Simulation summary

Compound; Space group; System; Functional; Remark; Surface energy σ [J m⁻²]
SbTe2 (01-13); P-3m1, trigonal; -; r²SCAN+D4; -; 0.2
Zn2Ge3O8 (11-2); Cc, monoclinic; -; r2SCAN; may be polar; 1.2
MoBe2 (311); Fd-3m, cubic; -; PBEsol; -; 3.4
Na9O3(PO4); P-4m2, tetragonal; (210)-oriented surface; PBEsol; perhaps lowered by a distortion; 0.0